Calculated properties

Compound	Symmetry	Case	Functional	Remark	Surface energy per unit area [J m⁻²]
Pb4 S1 Se2 Te1	C2/m	(001)-oriented surface, 7.1 Å film	PET-MAD-S 1.6 (machine-learned potential)	doubtful: the cell's symmetry or starting geometry may have kept it from a lower structure	0.6
Cu1 O8 P2 Sr2	C2/m	(001)-oriented surface, 12.6 Å film	PBEsol	not the ground state	0.4
ScZrIrAg	F-43m	(110) surface, 4.7 Å film	SG4	doubtful: it includes the strain energy of another functional's geometry	1.4
LaPdZnGe2	I-4m2	(100) surface, 4.2 Å film	r2SCAN	-	1.2
yttrium scandium selenide (YScSe₂)	P-3m1	(11-20)-oriented surface, 9.5 Å film	MS-PBEl	-	0.9
BiInSe3	Pnma	(100) surface, 4.9 Å film	PBEsol	-	0.2
tin nickel fluoride (Sn₂NiF₆)	P-3	(10-10)-oriented surface, 5.1 Å film	PBEsol	-	0.2
IrPTe	P21/c	(001) surface, 9.1 Å film	vdW-DF-C09	doubtful: it includes the strain energy of another functional's geometry	1.4
TiPd5Cu2	I4/mmm	(100) surface, 7.9 Å film	r2SCAN	-	1.8
zirconium cobalt silicide (Zr₃CoSi₂)	Pnma	(100)-oriented surface, 10.5 Å film	r2SCAN+rVV10	doubtful: it includes the strain energy of another functional's geometry	2.1
L12 DyAl₃	-	(111)-oriented surface, 7.3 Å film	SevenNet-l3i5 (machine-learned potential)	-	1.0
intermetallic Mg₂Au₃Ag₃	Immm	(100)-oriented surface, 9.6 Å film	HSE06	doubtful: it includes the strain energy of another functional's geometry	0.8
intermetallic Pt₂CuAl	I4/mmm	(100)-oriented surface, 9.9 Å film	HSE06	doubtful: it includes the strain energy of another functional's geometry	2.0
intermetallic Co₂PdNi₂	I4/mmm	(110)-oriented surface, 5.4 Å film	MACE-MPA-0 (machine-learned potential)	-	2.0
PtSn4	P4/nbm	(101) surface, 8.5 Å film	LDA	doubtful: it includes the strain energy of another functional's geometry	0.7
intermetallic TiNbMnRu	F-43m	(110)-oriented surface, 6.5 Å film	LDA	doubtful: it includes the strain energy of another functional's geometry	3.1
intermetallic La₃Zn₂	I4/mmm	(101)-oriented surface, 11.0 Å film	PET-MAD-S 1.6 (machine-learned potential)	-	0.9
Nb2CuAl3	P63/mmc	(10-10) surface, 4.4 Å film	PET-OMat-S (machine-learned potential)	-	1.9
strontium copper arsenide (SrCuAs)	P-6m2	(11-20)-oriented surface, 10.4 Å film	PBEsol	-	1.0
intermetallic Mg₂La₃In₄	C2/m	(010)-oriented surface, 9.9 Å film	HSE06	doubtful: it includes the strain energy of another functional's geometry	1.0
yttrium bismuth telluride (Y₆Bi₅Te)	C2/m	(010)-oriented surface, 6.6 Å film	LDA	doubtful: it includes the strain energy of another functional's geometry	1.3
As1 Ba1 Sb1 Zn2	P4/nmm	(100)-oriented surface, 9.7 Å film	mBEEF	doubtful: it includes the strain energy of another functional's geometry	0.4
C1 Ge4 Si5	Cm	(010)-oriented surface, 7.5 Å film	PET-MAD-S 1.6 (machine-learned potential)	-	1.3
intermetallic NbZnGa	P4/nmm	(100)-oriented surface, 9.2 Å film	PBEsol	-	2.2